When the (001) facet of NiBi2O6 [No. 136] (4.9 Å film) is calculated with LDA (remark: doubtful: it includes the strain energy of another functional's geometry), the surface energy γ is 1.33 J/m^2.